We ran hybrid DFT (HSE06) on silver at an interstitial site in Al₄Sb₃As [P-43m] (chemically ordered alloy) and found that its distance from the Ag atom to its nearest neighbour, Al (charge +1) is 2.78 Å.